First-principles data

transition-state theory with Eckart tunneling on r²SCAN-D4//ωB97X-D3(BJ) gives the gas-phase reaction Al(CH3CH(CH3)O)(CH3)2 + CH3SH → Al(CH3S)(CH3)2 + CH3CH(CH3)OH (remark: the same calculation in ωB97M-V missed its lab check on rates; overstated, as the saddle lies below the reactants) a log10 rate constant (cm3 molecule-1 s-1, 100 °C, high-P limit) of -13.9, a log10 rate constant (cm3 molecule-1 s-1, 200 °C, high-P limit) of -12.9, a log10 rate constant (cm3 molecule-1 s-1, 300 °C, high-P limit) of -12.5 and a log10 rate constant (cm3 molecule-1 s-1, 400 °C, high-P limit) of -12.7.
transition-state theory with Eckart tunneling on PW6B95-D3(BJ)//ωB97X-D3(BJ) predicts that the gas-phase reaction HN(CH3)2 + SiCl(OSiH3)3 → HCl + Si(OSiH3)3(N(CH3)2) (second reactant: a molecular model of a chloride; surface modeled: silica) (remark: not checked against measurements; overstated, as the saddle lies below the reactants) has a log10 rate constant (cm3 molecule-1 s-1, 100 °C, high-P limit) of -17.9, a log10 rate constant (cm3 molecule-1 s-1, 200 °C, high-P limit) of -17.6, a log10 rate constant (cm3 molecule-1 s-1, 300 °C, high-P limit) of -17.3 and a log10 rate constant (cm3 molecule-1 s-1, 400 °C, high-P limit) of -17.0.
transition-state theory with Eckart tunneling on PBE0-D3(BJ)//ωB97X-D3(BJ) predicts that the gas-phase protolysis ScCp2Cl + HCOOH → Sc(HCOO)Cp2 + HCl (remark: the same calculation in ωB97M-V missed its lab check on rates; overstated, as the saddle lies below the reactants) has a log10 rate constant (cm3 molecule-1 s-1, 100 °C, high-P limit) of -12.6, a log10 rate constant (cm3 molecule-1 s-1, 200 °C, high-P limit) of -13.2, a log10 rate constant (cm3 molecule-1 s-1, 300 °C, high-P limit) of -13.5 and a log10 rate constant (cm3 molecule-1 s-1, 400 °C, high-P limit) of -13.8.
transition-state theory with Eckart tunneling on ωB97M-V//ωB97X-D3(BJ) predicts that the gas-phase protolysis Ni(CH2CHCH2)2 + CH3SH → Ni(CH2CHCH2)(CH3S) + CH3CHCH2 (remark: this method missed its lab check on rates) has a log10 rate constant (cm3 molecule-1 s-1, 100 °C, high-P limit) of -19.9, a log10 rate constant (cm3 molecule-1 s-1, 200 °C, high-P limit) of -18.8, a log10 rate constant (cm3 molecule-1 s-1, 300 °C, high-P limit) of -18.0 and a log10 rate constant (cm3 molecule-1 s-1, 400 °C, high-P limit) of -17.4.
transition-state theory with Eckart tunneling on ωB97M-V//ωB97X-D3(BJ) gives the homogeneous gas-phase protolytic reaction between Ti(CH3)Cl3 and HI producing TiCl3I and CH4 (remark: this method missed its lab check on rates) a log10 rate constant (cm3 molecule-1 s-1, 100 °C, high-P limit) of -24.2, a log10 rate constant (cm3 molecule-1 s-1, 200 °C, high-P limit) of -22.0, a log10 rate constant (cm3 molecule-1 s-1, 300 °C, high-P limit) of -20.5 and a log10 rate constant (cm3 molecule-1 s-1, 400 °C, high-P limit) of -19.5.
transition-state theory with Eckart tunneling on PBE0-D3(BJ)//ωB97X-D3(BJ) predicts that the ligand-exchange pathway from SiH2I2 + Al(C2H5)3 to SiH2ICH2CH3 + Al(C2H5)2I in the gas phase (remark: not checked against measurements) has a log10 rate constant (cm3 molecule-1 s-1, 100 °C, high-P limit) of -22.1, a log10 rate constant (cm3 molecule-1 s-1, 200 °C, high-P limit) of -20.9, a log10 rate constant (cm3 molecule-1 s-1, 300 °C, high-P limit) of -20.0 and a log10 rate constant (cm3 molecule-1 s-1, 400 °C, high-P limit) of -19.4.
transition-state theory with Eckart tunneling on r²SCAN-D4//ωB97X-D3(BJ) gives the gas-phase protolysis Ru(C2H5)Cp(CO)2 + CH3SH → Ru(C2H5)(CH3S)(CO)2 + CpH (remark: the same calculation in ωB97M-V missed its lab check on rates; part of the path wasn't followed, so the barrier may be higher) a log10 rate constant (cm3 molecule-1 s-1, 100 °C, high-P limit) of -27.2, a log10 rate constant (cm3 molecule-1 s-1, 200 °C, high-P limit) of -24.7, a log10 rate constant (cm3 molecule-1 s-1, 300 °C, high-P limit) of -23.0 and a log10 rate constant (cm3 molecule-1 s-1, 400 °C, high-P limit) of -21.7.
transition-state theory with Eckart tunneling on PBE0-D3(BJ)//ωB97X-D3(BJ) gives the gas-phase protolysis AlH(CH3)(NH2) + NH3 → AlH(NH2)2 + CH4 (remark: the same calculation in ωB97M-V missed its lab check on rates) a log10 rate constant (cm3 molecule-1 s-1, 100 °C, high-P limit) of -16.7, a log10 rate constant (cm3 molecule-1 s-1, 200 °C, high-P limit) of -16.0, a log10 rate constant (cm3 molecule-1 s-1, 300 °C, high-P limit) of -15.4 and a log10 rate constant (cm3 molecule-1 s-1, 400 °C, high-P limit) of -15.0.
transition-state theory with Eckart tunneling on ωB97M-V//ωB97X-D3(BJ) gives the gas-phase abstraction reaction between Al(N(CH3)2)3 and oxygen atoms producing Al(CH3NCH2)(N(CH3)2)2 plus OH (remark: in ωB97M-V at 300 °C it's limited by collisions, so only an upper bound; overstated, as the saddle lies below the reactants; the pair may be trapped as a complex) a log10 rate constant (cm3 molecule-1 s-1, 100 °C, high-P limit) of -9.2, a log10 rate constant (cm3 molecule-1 s-1, 200 °C, high-P limit) of -9.2, a log10 rate constant (cm3 molecule-1 s-1, 300 °C, high-P limit) of -9.1 and a log10 rate constant (cm3 molecule-1 s-1, 400 °C, high-P limit) of -9.1.
transition-state theory with Eckart tunneling on ωB97M-V//ωB97X-D3(BJ) gives the gas-phase protolysis Ni(EtCp)2 + N2H4 → Ni(NH2NH)(EtCp) + EtCpH (EtCpH: 1-ethylcyclopentadiene) (remark: this method missed its lab check on rates; needs a change of spin, so may be far slower) a decadic logarithm of the infinite-pressure rate coefficient in cm³ s⁻¹ molecule⁻¹ for the triplet route at 100 °C of -32.4, a decadic logarithm of the infinite-pressure rate coefficient in cm³ s⁻¹ molecule⁻¹ for the triplet route at 200 °C of -28.7, a decadic logarithm of the infinite-pressure rate coefficient in cm³ s⁻¹ molecule⁻¹ for the triplet route at 300 °C of -26.2 and a decadic logarithm of the infinite-pressure rate coefficient in cm³ s⁻¹ molecule⁻¹ for the triplet route at 400 °C of -24.5.
transition-state theory with Eckart tunneling on ωB97M-V//ωB97X-D3(BJ) predicts that the gas-phase reaction RuOF4 + CH3CH(CH3)OH → RuO(CH3CH(CH3)O)F3 + HF (remark: this method missed its lab check on rates; overstated, as the saddle lies below the reactants) has a log10 rate constant (cm3 molecule-1 s-1, 100 °C, high-P limit) of -13.7, a log10 rate constant (cm3 molecule-1 s-1, 200 °C, high-P limit) of -14.0, a log10 rate constant (cm3 molecule-1 s-1, 300 °C, high-P limit) of -14.2 and a log10 rate constant (cm3 molecule-1 s-1, 400 °C, high-P limit) of -14.3.
transition-state theory with Eckart tunneling on ωB97M-V//ωB97X-D3(BJ) gives the homogeneous gas-phase protolytic reaction between MoO2Cl2 and HBr producing MoO2BrCl and HCl (remark: this method missed its lab check on rates) a log10 rate constant (cm3 molecule-1 s-1, 100 °C, high-P limit) of -21.5, a log10 rate constant (cm3 molecule-1 s-1, 200 °C, high-P limit) of -19.8, a log10 rate constant (cm3 molecule-1 s-1, 300 °C, high-P limit) of -18.6 and a log10 rate constant (cm3 molecule-1 s-1, 400 °C, high-P limit) of -17.8.
transition-state theory with Eckart tunneling on PW6B95-D3(BJ)//ωB97X-D3(BJ) gives the gas-phase protolysis SiH2I2 + HBr → SiH2BrI + HI (remark: the same calculation in ωB97M-V missed its lab check on rates) a log10 rate constant (cm3 molecule-1 s-1, 100 °C, high-P limit) of -32.4, a log10 rate constant (cm3 molecule-1 s-1, 200 °C, high-P limit) of -28.2, a log10 rate constant (cm3 molecule-1 s-1, 300 °C, high-P limit) of -25.5 and a log10 rate constant (cm3 molecule-1 s-1, 400 °C, high-P limit) of -23.6.
transition-state theory with Eckart tunneling on PW6B95-D3(BJ)//ωB97X-D3(BJ) predicts that the gas-phase reaction CoCp(CO)2 + SiH(OSiH3)3 → CoH(CO)2 + Si(OSiH3)3(cyclo[CHCHCHCHCH]) (second reactant: a molecular model of a hydride; surface modeled: silica) (remark: not checked against measurements; needs a change of spin, so may be far slower; another path, which needs no crossing of spins, may set the rate) has a decadic logarithm of the infinite-pressure rate coefficient in cm³ s⁻¹ molecule⁻¹ for the triplet route at 100 °C of -34.6, a decadic logarithm of the infinite-pressure rate coefficient in cm³ s⁻¹ molecule⁻¹ for the triplet route at 200 °C of -30.6, a decadic logarithm of the infinite-pressure rate coefficient in cm³ s⁻¹ molecule⁻¹ for the triplet route at 300 °C of -27.9 and a decadic logarithm of the infinite-pressure rate coefficient in cm³ s⁻¹ molecule⁻¹ for the triplet route at 400 °C of -25.9.
transition-state theory with Eckart tunneling on CCSD(T)//ωB97X-D3(BJ) predicts that the homogeneous gas reaction SiH2I2 + NH2 → SiHI2 + NH3 (abstraction route) (remark: this method's rates of abstraction were about tenfold off measurements; its basis overbinds saddles with such heavy atoms, so the barrier is probably too low) has a log10 rate constant (cm3 molecule-1 s-1, 100 °C, high-P limit) of -14.6, a log10 rate constant (cm3 molecule-1 s-1, 200 °C, high-P limit) of -14.2, a log10 rate constant (cm3 molecule-1 s-1, 300 °C, high-P limit) of -13.9 and a log10 rate constant (cm3 molecule-1 s-1, 400 °C, high-P limit) of -13.7.
transition-state theory with Eckart tunneling on r²SCAN-D4//ωB97X-D3(BJ) predicts that the ligand-exchange pathway from BBr2CH2CH3 + Zn(C2H5)2 to BBr(CH2CH3)2 + Zn(C2H5)Br in the gas phase (remark: not checked against measurements; overstated, as the saddle lies below the reactants) has a log10 rate constant (cm3 molecule-1 s-1, 100 °C, high-P limit) of -16.1, a log10 rate constant (cm3 molecule-1 s-1, 200 °C, high-P limit) of -16.2, a log10 rate constant (cm3 molecule-1 s-1, 300 °C, high-P limit) of -16.2 and a log10 rate constant (cm3 molecule-1 s-1, 400 °C, high-P limit) of -16.2.
transition-state theory with Eckart tunneling on r²SCAN-D4//ωB97X-D3(BJ) gives the homogeneous gas-phase protolytic reaction between Pt(CH3O)F5 and CH3OH producing Pt(CH3O)2F4 and HF (remark: the same calculation in ωB97M-V missed its lab check on rates; a species has a lower, rearranged form; one step's saddle wasn't found in DFT; overstated, as the saddle lies below the reactants; strong spin-orbit coupling is left out) a log10 rate constant (cm3 molecule-1 s-1, 100 °C, high-P limit) of -18.7, a log10 rate constant (cm3 molecule-1 s-1, 200 °C, high-P limit) of -17.6, a log10 rate constant (cm3 molecule-1 s-1, 300 °C, high-P limit) of -16.9 and a log10 rate constant (cm3 molecule-1 s-1, 400 °C, high-P limit) of -16.4.
transition-state theory with Eckart tunneling on PW6B95-D3(BJ)//ωB97X-D3(BJ) predicts that the homogeneous gas-phase protolytic reaction between SiHI(CH3)2 and HI producing SiHI2CH3 and CH4 (remark: the same calculation in ωB97M-V missed its lab check on rates) has a log10 rate constant (cm3 molecule-1 s-1, 100 °C, high-P limit) of -34.3, a log10 rate constant (cm3 molecule-1 s-1, 200 °C, high-P limit) of -29.9, a log10 rate constant (cm3 molecule-1 s-1, 300 °C, high-P limit) of -27.0 and a log10 rate constant (cm3 molecule-1 s-1, 400 °C, high-P limit) of -25.0.
transition-state theory with Eckart tunneling on PBE0-D3(BJ)//ωB97X-D3(BJ) gives the gas-phase ligand exchange NbCp(CO)4 + Al(CH3)3 → Nb(CH3)(CO)4 + Al(CH3)2Cp (remark: not checked against measurements; part of the path wasn't followed, so the barrier may be higher) a log10 rate constant (cm3 molecule-1 s-1, 100 °C, high-P limit) of -42.1, a log10 rate constant (cm3 molecule-1 s-1, 200 °C, high-P limit) of -34.9, a log10 rate constant (cm3 molecule-1 s-1, 300 °C, high-P limit) of -30.9 and a log10 rate constant (cm3 molecule-1 s-1, 400 °C, high-P limit) of -28.6.
transition-state theory with Eckart tunneling on PW6B95-D3(BJ)//ωB97X-D3(BJ) gives the abstraction Al(C2H5)3(g) + F(g) → Al(CH3CH)(C2H5)2(g) + HF(g) (remark: in ωB97M-V at 300 °C it's limited by collisions, so only an upper bound; overstated, as the saddle lies below the reactants; the pair may be trapped as a complex) a log10 rate constant (cm3 molecule-1 s-1, 100 °C, high-P limit) of -9.3, a log10 rate constant (cm3 molecule-1 s-1, 200 °C, high-P limit) of -9.2, a log10 rate constant (cm3 molecule-1 s-1, 300 °C, high-P limit) of -9.2 and a log10 rate constant (cm3 molecule-1 s-1, 400 °C, high-P limit) of -9.1.
transition-state theory with Eckart tunneling on PBE0-D3(BJ)//ωB97X-D3(BJ) gives the gas-phase reaction HfCpCl3 + cyclo[OSiH2OSiH2OSiH2OSiH2] → Hf(OSiH2OSiH2OSiH2OSiH2(cyclo[CHCHCHCHCH]))Cl3 (second reactant: a molecular model of a siloxane ring of four Si; surface modeled: silica) (remark: not checked against measurements; another of the model's groups binds in the highest saddle, which may lie too low) a log10 rate constant (cm3 molecule-1 s-1, 100 °C, high-P limit) of -39.1, a log10 rate constant (cm3 molecule-1 s-1, 200 °C, high-P limit) of -34.4, a log10 rate constant (cm3 molecule-1 s-1, 300 °C, high-P limit) of -31.3 and a log10 rate constant (cm3 molecule-1 s-1, 400 °C, high-P limit) of -29.1.
transition-state theory with Eckart tunneling on CCSD(T)//ωB97X-D3(BJ) predicts that the gas-phase ligand exchange NiHCl + SiH4 → NiH2 + SiH3Cl (remark: not checked against measurements; a large T1 diagnostic; its basis overbinds saddles with such heavy atoms, so the barrier is probably too low) has a log10 rate constant (cm3 molecule-1 s-1, 100 °C, high-P limit) of -19.7, a log10 rate constant (cm3 molecule-1 s-1, 200 °C, high-P limit) of -18.1, a log10 rate constant (cm3 molecule-1 s-1, 300 °C, high-P limit) of -17.0 and a log10 rate constant (cm3 molecule-1 s-1, 400 °C, high-P limit) of -16.3.
transition-state theory with Eckart tunneling on PBE0-D3(BJ)//ωB97X-D3(BJ) gives the gas-phase oxidative addition of H2S to Rh(Me-amd)(CO) to give RhH(Me-amd)(SH)(CO) (Me-amd: N,N'-dimethylacetamidinate) (remark: the same calculation in ωB97M-V missed its lab check on rates; in ωB97M-V at 300 °C it's limited by collisions, so only an upper bound; overstated, as the saddle lies below the reactants; may be far slower at low pressure) a log10 rate constant (cm3 molecule-1 s-1, 100 °C, high-P limit) of -9.4, a log10 rate constant (cm3 molecule-1 s-1, 200 °C, high-P limit) of -9.3, a log10 rate constant (cm3 molecule-1 s-1, 300 °C, high-P limit) of -9.3 and a log10 rate constant (cm3 molecule-1 s-1, 400 °C, high-P limit) of -9.3.
transition-state theory with Eckart tunneling on PBE0-D3(BJ)//ωB97X-D3(BJ) predicts that the gas-phase OA reaction Ir(hfac)(CO) + H2O ⟶ IrH(hfac)(OH)(CO) (hfac: hexafluoroacetylacetonate) (remark: the same calculation in ωB97M-V missed its lab check on rates; overstated, as the saddle lies below the reactants; may be far slower at low pressure) has a log10 rate constant (cm3 molecule-1 s-1, 100 °C, high-P limit) of -9.3, a log10 rate constant (cm3 molecule-1 s-1, 200 °C, high-P limit) of -9.3, a log10 rate constant (cm3 molecule-1 s-1, 300 °C, high-P limit) of -9.5 and a log10 rate constant (cm3 molecule-1 s-1, 400 °C, high-P limit) of -9.8.